Calculated properties

We ran HSE06-D3(BJ)//r²SCAN+rVV10 on the reaction [C6H5N]H* + HfCl4 → [C6H5N]HfCl3* + HCl at a full inhibitor layer of aniline (bound by aniline + NH2* → C6H6N* + NH3; 3.8 per nm²), less one molecule per cell, on monoclinic HfO2(001) (aminated, bridging NH2: 3.8 nm⁻², bridging OH: 3.8 nm⁻²) (1.06 nm² supercell) (remark: not checked against measurements; from a constrained structure, not a true saddle; the slab has a lower form; the true top may be higher) and found that its saddle-point energy relative to the isolated reactants is -0.74 eV and its barrier height measured from the adsorbed state is 1.50 eV.